## triclinic ZnIn2TeSe3 (space group P1), conduction-band electrons
HSE06 with spin–orbit coupling results
highest power factor over relaxation time (with a coefficient of at least 100 microvolt per K, 600 K): 4.2 ×10¹⁰ W/(m K² s)
highest power factor over relaxation time (with a coefficient of at least 100 microvolt per K, 900 K): 8.5 ×10¹⁰ W/(m K² s)

## orthorhombic FeAlO3
r2SCAN+U results
mean phonon frequency (Fe): 258 cm-1
mean phonon frequency (Al): 438 cm-1
mean phonon frequency (O): 485 cm-1

## MgZnO2 (space group Pmc21)
DFT-r2SCAN results
compliances at 0 K (S11): 7.74 1/TPa
compliances at 0 K (S22): 8.10 1/TPa
compliances at 0 K (S33): 8.33 1/TPa
compliances at 0 K (S12): -3.04 1/TPa
compliances at 0 K (S13): -2.56 1/TPa
compliances at 0 K (S23): -2.71 1/TPa

## trigonal MnAs2O6 (space group P-31m), at 300 kelvin
r2SCAN+U results
median speed (heat carriers along the best direction): 2.9 km/s
median lifetime (heat carriers along the best direction): 9.7 ps

## trigonal SrMg2(PO4)2 (space group P-3)
DFT-r2SCAN results
rms displacement at 298 K (Sr, c): 0.095 Å
rms displacement at 298 K (Sr, perpendicular to c): 0.111 Å
rms displacement at 298 K (Mg, c): 0.093 Å
rms displacement at 298 K (Mg, perpendicular to c): 0.099 Å
rms displacement at 298 K (P, c): 0.091 Å
rms displacement at 298 K (P, perpendicular to c): 0.086 Å

## monoclinic RbAuCl4 (space group C2/c), p-type transport
r2SCAN with spin–orbit coupling results
remark: The holes are so heavy that they may hop rather than move in bands, which the calculation assumes
Seebeck coefficient at 600 K (doping 1e+18 per cm³): 804 μV/K
Seebeck coefficient at 600 K (doping 1e+19 per cm³): 606 μV/K
Seebeck coefficient at 600 K (doping 1e+20 per cm³): 408 μV/K
Seebeck coefficient at 600 K (doping 1e+21 per cm³): 211 μV/K

## Y6PdBr10 (space group P-1)
r2SCAN and r2SCAN+rVV10 results
electronic permittivity: 7.08
ionic permittivity: 3.76
refractive index: 2.66
birefringence: 0.366
reflectance below the gap: 0.206
electronic polarisability: 83.7 Å³ per formula unit

## trigonal BaAl2Ti2O8 (space group P-3), at 300 kelvin
DFT-r2SCAN results
cubic forces at classical thermal displacements percent of harmonic: 15
four phonon percent of heat carrying phonons scattering: 10
tunnelling percent of conductivity: 9